Calculated properties

Within HSE06, a Ca-on-Al substitution paired with a Zn-on-Al substitution in wurtzite aluminium nitride (P6₃mc) (charge -1, spin 1/2, about Cs symmetry, nucleus: N with 4 Al at 1.86 to 1.91 Å, 2.79 Å from the atom with the most spin, mean of 2 alike) (remark: the sign means little, as η is near 1) is found to have a ¹⁴N NQCC of -0.19 MHz and a η_EFG of 0.93.